DFT results

Sr2Se5S (P1) by LDA (remark: doubtful: it includes the strain energy of another functional's geometry) → mixing enthalpy with respect to Pc SrSe₃ and Pc SrS₃ 20.71 meV per atom